DFT results

Calculations on NaSbSe2 (R-3m) (on the lattice of NaGdSe2) with mBEEF yield a computed band gap of 0.87 eV. Measurements on unstrained NaSbSe2 (Fm-3m) find a band gap of 1.3 eV (298 K, approximate).